Calculated properties

crystal & system & functional & remark & C_Q(¹⁷O) [MHz] & EFG asymmetry parameter η \\
\hline
amorphous InGaZnO$_{4}$ (a-InGaZnO$_{4}$) & O atom (bonded to 1 In and 3 Zn; 3.96 Å from the defect) at an O vacancy holding two H (charge +2; as one H on metal and a hydroxyl; the missing O was bonded to 3 In and 1 Zn; nearest metals Zn at 1.7 Å, In at 2.2 Å, In at 2.3 Å, In at 2.5 Å and Zn at 3.0 Å) & DFT-r2SCAN & such values missed their lab check; a learned potential made the glass; the sign means little, as η is near 1 & -1.33 & 1 \\